Formula & Space group & System & Method & Lattice parameter along the a axis [Å] & Length of lattice vector c [Å] & Average distance from the dopant site to its 4 nearest neighbors [Å] & Relative change in volume per atom [%] \\
\hline
ordered In$_{0.5}$Ga$_{0.5}$N & P3m1, trigonal & substitutional carbon impurity at the nitrogen site (CN) (next to 4 Ga), under +2.4% of biaxial strain in the (0001) plane (on the ordered crystal's own axes), 6.25% C & DFT-PBEsol & 3.435 & 10.89 & 2.024 & 0.429 \\